DFT results

- film of Rh2Sn on gallium arsenide (001): DFT (r2SCAN) interface energy 0.58 J m⁻²
- P21/m MoTe2(001) on C2/c ZnSiO3(110): r2SCAN+rVV10 with HSE06 band edges (remark: this method failed a lab check: a barrier's change between two metals on one substrate) Ec − EF at the interface 1.68 eV, EF − Ev at the interface 3.87 eV